CoAl(110) slab with Al/Co termination carrying adsorbed Al(CH₃CH(CH₂)CH₃)2
functional: rev-vdW-DF2
Bader charge on the adsorbate (net): 0.48 e
work function shift on adsorption at 1 adsorbate per 0.91 nm²: -0.62 eV
highest harmonic wavenumber of the adsorbate: 2992 1/cm

Si₂Cl₆ on the chlorinated (1̄11) surface of monoclinic HfO₂, carrying 2.3 terminal and 6.9 bridging Cl per nm², coverage 0.76 per nm², intact
functional: r²SCAN+rVV10
Bader charge on the adsorbate (net, positive for electron loss): 0.00 e
change in vacuum level on adsorption: 0.01 eV